DFT results

RS-DDH predicts that ordered LiGaSe1.5Te0.5 (C2) has a calculated energy gap of 3.06 eV.
LDA predicts that Mg3ZnS3Te (Pm) has a calculated energy gap of 1.80 eV.
SCAN+rVV10 predicts that WPBi (I4/mmm) has a calculated energy gap of 0.00 eV.
PBEsol predicts that Ga2BaSe4 (Cccm) (under biaxial strain of +1.5% in the (010) plane) has a calculated energy gap of 1.71 eV.
HSE06 gives Sn4SiGe3 (R3m) (+1.5% uniaxial strain along [0001]) a calculated energy gap of 0.00 eV.
DD-r²SCANH gives GaAlSe2 (P-6m2) a calculated energy gap of 2.27 eV.
GFN1-xTB (tight binding) predicts that AlB5N6 (P3m1) (under an applied pressure of 3 GPa) has a calculated energy gap of 0.85 eV.
HSE06 gives Cu2Rh7Sr3 (R-3m) a calculated energy gap of 0.00 eV.
PBE0 predicts that SnZrTiS6 (R-3) (ordered R-3 structure with 100% unlike-atom pairs) has a calculated energy gap of 1.84 eV.
GW (G₀W₀@r²SCAN) gives Sn2Ge5Se3Te4 (Cm) (under biaxial strain of +2% in the (100) plane) a calculated energy gap of 0.19 eV.
r²SCAN+rVV10 predicts that ordered Sr0.25Ca0.75Ag (P3m1) has a calculated energy gap of 0.00 eV.
GW (G₀W₀@r²SCAN) gives MoLi2Te4 (I-42m) (under an applied pressure of 1 GPa) a calculated energy gap of 0.89 eV.